MgTiHgGa in Pmmm
functional: PBEsol+DMFT
maximum PM-phase persistent d-shell moment: 0.343 μB
largest equal-time local magnetic moment of any d shell: 1.759 μB
quasi-particle mass in units of the bare band mass: 1.324

Mg2MnN3 in P-1, -3% uniaxial strain along [001], other dimensions held
functional: PBEsol+DMFT
maximum PM-phase persistent d-shell moment: 0.769 μB
largest equal-time local magnetic moment of any d shell: 1.935 μB
quasi-particle mass in units of the bare band mass: 2.142

C14 TiCr2, -3% biaxial strain in the (0001) plane, other dimensions held
functional: PBEsol+DMFT
maximum PM-phase persistent d-shell moment: 0.149 μB
largest equal-time local magnetic moment of any d shell: 1.960 μB
quasi-particle mass in units of the bare band mass: 1.213

LaNi2AsN in Cmcm
functional: PBEsol+DMFT
maximum PM-phase persistent d-shell moment: 0.113 μB
largest equal-time local magnetic moment of any d shell: 1.057 μB
quasi-particle mass in units of the bare band mass: 1.422

Ti5Co3 in P4/mmm, at 12 GPa
functional: PBEsol+DMFT
maximum PM-phase persistent d-shell moment: 0.283 μB
largest equal-time local magnetic moment of any d shell: 1.647 μB
quasi-particle mass in units of the bare band mass: 1.377

HfNi7 in P-6m2
functional: PBEsol+DMFT
maximum PM-phase persistent d-shell moment: 0.285 μB
largest equal-time local magnetic moment of any d shell: 1.049 μB
quasi-particle mass in units of the bare band mass: 1.825

MoMnF5 in C2/c
functional: PBEsol+DMFT
maximum PM-phase persistent d-shell moment: 4.915 μB
largest equal-time local magnetic moment of any d shell: 4.923 μB

Cr6CoAl in P4/mmm
functional: PBEsol+DMFT
maximum PM-phase persistent d-shell moment: 0.702 μB
largest equal-time local magnetic moment of any d shell: 2.128 μB
quasi-particle mass in units of the bare band mass: 1.806

Mn2NiZn3 in P4/mmm
functional: PBEsol+DMFT
maximum PM-phase persistent d-shell moment: 2.895 μB
largest equal-time local magnetic moment of any d shell: 3.178 μB

CaTiSeO6 in P312, on the lattice of CaGeSeO6
functional: PBEsol+DMFT
maximum PM-phase persistent d-shell moment: 0.000 μB
largest equal-time local magnetic moment of any d shell: 1.151 μB

Fe2PtAgNi4 in P4/mmm
functional: PBEsol+DMFT
maximum PM-phase persistent d-shell moment: 2.710 μB
largest equal-time local magnetic moment of any d shell: 2.861 μB

V3CrAl2C2 in P3m1
functional: PBEsol+DMFT
maximum PM-phase persistent d-shell moment: 0.262 μB
largest equal-time local magnetic moment of any d shell: 1.929 μB
quasi-particle mass in units of the bare band mass: 1.232